GaAl2PSb2 (Imm2), (100) slab, t_film = 4.2 Å; vdW-DF2; IP: 5.31 eV
Ga3NP2 (I-4m2), (100) slab, t_film = 7.3 Å; PBEsol; IP: 4.99 eV
Pb4GeSe5 (I4), (110) slab, t_film = 13.4 Å; PBEsol; IP: 4.40 eV
LaIrO4 (P2_1/c), (001) slab, t_film = 3.7 Å; HSE06 (remark: doubtful: this k-mesh is coarse for a metal); IP: 5.68 eV
CdHgTe2, 2D sheet; HSEsol; IP: 6.03 eV
ScBiSb2Se6, neutral vacant selenium site (site 6 of 6) in a sheet, 20 atoms per supercell; r²SCAN (remark: doubtful); IP: 5.08 eV
Ga4BP4Sb, slab cut parallel to the (11-20) plane, ca. 8 Å thick, in the ordered crystal's own setting, outermost P sites occupied by As; MS-PBEl; IP: 4.71 eV
zinc telluride (Pmmn), (100) slab, t_film = 8.6 Å; r²SCAN; IP: 5.67 eV [experimental value: ZnTe (cubic): ionisation energy = 5.76 eV (298 K, photoelectric threshold)]
Ga3Al2P3Sb2 (R3m), (11-20) slab, t_film = 6.1 Å; r²SCAN; IP: 5.31 eV
NiF3, (11-20) film, about 10 Å thick; r²SCAN; IP: 8.79 eV
Ga3AlAs3Sb (R3m), (11-20) slab, t_film = 6.1 Å; HSEsol; IP: 5.42 eV
LiTl2GaF6 (P-3m1), (11-20) surface, 5.9 Å film; PBEsol; IP: 7.09 eV
Mn3PtS8 (R-3m), 2D sheet, thickness of 2 layers; HISS; IP: 6.50 eV
GaAl2P3 (C222_1), (110) slab, t_film = 15.5 Å; mBEEF; IP: 5.99 eV
KNa2P (Pmmn), (100) slab, t_film = 19.6 Å; HSE06; IP: 3.46 eV
MoSTe (Pmmn), 2D sheet, 1 ML; rev-vdW-DF2; IP: 5.35 eV
Ba2AuN (R-3m), (11-20) slab, t_film = 6.0 Å; PBEsol; IP: 2.81 eV
indium sulphide (Cm), 2D sheet, thickness of 3 layers; mTASK (remark: doubtful); IP: 6.56 eV
MoReS2Te2 (Imm2), (110) slab, t_film = 10.0 Å; LDA; IP: 4.83 eV
In3PSb2 (Cm), (010) surface, 13.4 Å film; r²SCAN; IP: 4.82 eV
KTlCu2Cl4 (I222), (010) slab, t_film = 7.4 Å; PBEsol (remark: doubtful: the cells may differ in a second way, such as a distortion that only some of them made, so their differences needn't come from the stated change); IP: 6.07 eV
Zn2SnSiAs4 (I-42m), (100) surface, 11.4 Å film; PBEsol; IP: 5.16 eV
GeSi5 (P21/m), (001) surface, 9.5 Å film, hydrogen-capped; PBEsol; IP: 4.72 eV
BaMg2Bi2 (I4/mmm), (101) slab, t_film = 17.6 Å; AM05; IP: 4.05 eV